ZrO2:Ge with a 3-fold VO beside the dopant (Δμ(O) = −3.9 eV) by VASP (PBEsol, Makov-Payne) => photoionization energy of the first trapped electron 2.75 eV, U_eff -0.477 eV, binding energy E_bind 0.510 eV